Simulation summary

## Ti2VPtAl4 (Pmmm), at 4 GPa
GGA-PBE results
D(E) averaged from about 0.2 eV below to about 0.2 eV above E_F: 0.679 states/eV per atom
spin polarization near E_F: 43.47 %
maximum site-projected spin moment: 0.943 Bohr magnetons

## fluorite-type lutetium dihydride (Fm-3m)
r²SCAN results
D(E) averaged from about 0.2 eV below to about 0.2 eV above E_F: 0.182 states/eV per atom
mean magnitude of the group velocity on the Fermi surface: 7.671 10⁵ m/s

## tetragonal intermetallic Li2NaGa2 (I4/mmm), constrained to the Li2SrGa2 lattice
RPBE results
D(E) averaged from about 0.2 eV below to about 0.2 eV above E_F: 0.466 states/eV per atom

## orthorhombic zirconium tungsten sulfide (ZrWS2) (Pmm2), uniaxial strain ∥ [010]: -3%
RPBE results
D(E) averaged from about 0.2 eV below to about 0.2 eV above E_F: 0.514 states/eV per atom
mean magnitude of the group velocity on the Fermi surface: 4.666 10⁵ m/s

## orthorhombic vanadium niobium oxide (VNbO4) (Imm2)
GGA-PBE results
remark: doubtful
D(E) averaged from about 0.2 eV below to about 0.2 eV above E_F: 0.173 states/eV per atom
spin polarization near E_F: 85.44 %
maximum site-projected spin moment: 1.604 Bohr magnetons

## trigonal CGaGeTa (P3m1)
r2SCAN+rVV10 results
D(E) averaged from about 0.2 eV below to about 0.2 eV above E_F: 0.348 states/eV per atom

## Ag2CuSn (P3m1), at 2.5 GPa
GGA-PBEsol results
remark: doubtful: the k-mesh, or the interpolation on it, may be too coarse
D(E) averaged from about 0.2 eV below to about 0.2 eV above E_F: 0.337 states/eV per atom
mean magnitude of the group velocity on the Fermi surface: 9.324 10⁵ m/s

## orthorhombic C4GePb5 (Imm2)
TPSS results
D(E) averaged from about 0.2 eV below to about 0.2 eV above E_F: 0.106 states/eV per atom

## orthorhombic niobium tantalum vanadium silicide (NbTaV2Si4) (Pmmm)
RPBE results
D(E) averaged from about 0.2 eV below to about 0.2 eV above E_F: 0.581 states/eV per atom

## calcite-type VBO3 (R-3c), -1% biaxial strain in the (0001) plane
GGA-PBE results
D(E) averaged from about 0.2 eV below to about 0.2 eV above E_F: 0.419 states/eV per atom
spin polarization near E_F: 100 %
maximum site-projected spin moment: 1.585 Bohr magnetons
energy relative to the unstrained structure: 2.322 meV atom⁻¹
average in-plane normal stress (+ tensile, − compressive): -4.061 GPa

## hexagonal intermetallic Ag3Sn (P-6m2), P = 7.5 GPa
GGA-PBE results
D(E) averaged from about 0.2 eV below to about 0.2 eV above E_F: 0.255 states/eV per atom
mean magnitude of the group velocity on the Fermi surface: 12.43 10⁵ m/s

## monoclinic CGe2Pb5 (Pm)
SCAN results
D(E) averaged from about 0.2 eV below to about 0.2 eV above E_F: 0.387 states/eV per atom